DFT results

## triclinic In(SeO3)(OH) (P-1, #2), Cl-for-O substitution (ClO), site 2i at 0.35 0.88 0.31
DFT-HSE06 results
remark: further charges may be stable
(+1/-1) level relative to the valence band maximum: 3.29 eV
(+1/-1) level's depth below the conduction band minimum: 1.87 eV

## monoclinic silver tellurite (Ag2TeO3) (P21/c, #14), Te-site vacancy (VTe)
r2SCAN with HSE06 band edges results
remark: further charges may be stable
(+1/0) level relative to the valence band maximum: 0.69 eV
(+1/0) level's depth below the conduction band minimum: 2.42 eV
(-2/-3) level relative to the valence band maximum: 1.69 eV
(-2/-3) level's depth below the conduction band minimum: 1.43 eV
(-3/-4) level relative to the valence band maximum: 2.08 eV
(-3/-4) level's depth below the conduction band minimum: 1.04 eV

## orthorhombic uranyl chloride (UO2Cl2) (Pnma, #62), N-for-O substitution (NO), site 4c at 0.33 0.25 0.29
r2SCAN with HSE06 band edges results
remark: further charges may be stable
(+3/+2) level relative to the valence band maximum: 0.22 eV
(+3/+2) level's depth below the conduction band minimum: 3.21 eV
(+2/0) level relative to the valence band maximum: 0.97 eV
(+2/0) level's depth below the conduction band minimum: 2.46 eV
(0/-1) level relative to the valence band maximum: 1.06 eV
(0/-1) level's depth below the conduction band minimum: 2.37 eV

## clinopyroxene zinc metasilicate (C2/c, #15), O self-interstitial (O_i)
r2SCAN with HSE06 band edges results
(+1/0) level relative to the valence band maximum: 1.20 eV
(+1/0) level's depth below the conduction band minimum: 4.34 eV
(-1/-2) level relative to the valence band maximum: 3.00 eV
(-1/-2) level's depth below the conduction band minimum: 2.54 eV

## half-Heusler ZrRhSb, H at an interstitial site (H_i)
DFT-HSE06 results
(+1/-1) level relative to the valence band maximum: 0.98 eV
(+1/-1) level's depth below the conduction band minimum: 0.56 eV

## monoclinic MgZn7O8 (magnesium zinc oxide) (Cm, #8), Zn self-interstitial (Zn_i)
r2SCAN with HSE06 band edges results
remark: further charges may be stable
(+2/+1) level relative to the valence band maximum: 2.64 eV
(+2/+1) level's depth below the conduction band minimum: 0.18 eV
(+1/0) level relative to the valence band maximum: 2.77 eV
(+1/0) level's depth below the conduction band minimum: 0.04 eV

## rhombohedral Te4O9 (R-3, #148), Cl-for-O substitution (ClO), site 18f at 0.03 0.18 0.9
DFT-HSE06 results
(+1/-1) level relative to the valence band maximum: 2.56 eV
(+1/-1) level's depth below the conduction band minimum: 1.01 eV

## orthorhombic Ra2In2O5 (radium indium oxide) (Ima2, #46), In self-interstitial (In_i)
DFT-HSE06 results
(+3/+1) level relative to the valence band maximum: 1.66 eV
(+3/+1) level's depth below the conduction band minimum: 0.23 eV

## CaP (P-62m), Se on P's site, site 4h at 1/3 2/3 0.2
DFT-HSE06 results
remark: further charges may be stable
(0/-1) level relative to the valence band maximum: 0.22 eV
(0/-1) level's depth below the conduction band minimum: 0.79 eV

## ZnS (P3m1), Al on Zn's site, site 1b at 1/3 2/3 0.38
r2SCAN with HSE06 band edges results
(+1/0) level relative to the valence band maximum: 3.35 eV
(+1/0) level's depth below the conduction band minimum: 0.04 eV
experimental value: ZnS (phase not stated): defect level below the conduction band 0.1 eV (for Al, donor, approximate)

## corundum-type Mg4Nb2O9, H at an interstitial site (H_i)
DD-RSH-CAM results
(+1/-1) level relative to the valence band maximum: 5.05 eV
(+1/-1) level's depth below the conduction band minimum: 1.78 eV

## baddeleyite-type tantalum oxynitride, O-site vacancy (VO)
DFT-HSE06 results
remark: further charges may be stable
(+2/+1) level relative to the valence band maximum: 2.35 eV
(+2/+1) level's depth below the conduction band minimum: 0.80 eV
(+1/0) level relative to the valence band maximum: 2.68 eV
(+1/0) level's depth below the conduction band minimum: 0.47 eV

## CuBSe2 (Pna21), interstitial Cu
DD-RSH-CAM results
(+1/0) level relative to the valence band maximum: 2.13 eV
(+1/0) level's depth below the conduction band minimum: 0.74 eV

## rhombohedral Sr2Zr7O16 (strontium zirconium oxide) (R-3, #148), Sr-site vacancy (VSr)
DFT-HSE06 results
remark: further charges may be stable
(+1/-2) level relative to the valence band maximum: 1.38 eV
(+1/-2) level's depth below the conduction band minimum: 4.29 eV

## C10H12CdN4O4 (P-1), F on O's site, site 2i at 0.13 0.29 0.89
r2SCAN+rVV10 with HSE06 band edges results
(+1/0) level relative to the valence band maximum: 3.08 eV
(+1/0) level's depth below the conduction band minimum: 1.85 eV
(0/-1) level relative to the valence band maximum: 3.19 eV
(0/-1) level's depth below the conduction band minimum: 1.75 eV

## monoclinic lutetium pyrosilicate (Lu2Si2O7) (C2/m, #12), Si self-interstitial (Si_i)
DFT-HSE06 results
(+4/+2) level relative to the valence band maximum: 2.85 eV
(+4/+2) level's depth below the conduction band minimum: 3.69 eV
(+2/+1) level relative to the valence band maximum: 4.06 eV
(+2/+1) level's depth below the conduction band minimum: 2.48 eV
(+1/0) level relative to the valence band maximum: 4.50 eV
(+1/0) level's depth below the conduction band minimum: 2.04 eV